DFT results

crystal, symmetry, method, max. longitudinal piezo coefficient e [C/m²], magnitude of the hydrostatic piezoelectric coefficient dh [pC/N], maximum longitudinal g coefficient [mV m/N], maximum thickness-mode electromechanical coupling coefficient k_t² [%], peak electromechanical coupling k² of the shear thickness mode [%], "maximum effective transverse piezoelectric coefficient e31,f [C/m²]"
TeO2, Ima2, DFT-r2SCAN, 0.64, 9.8, 178, 4.8, 31.7, 1.30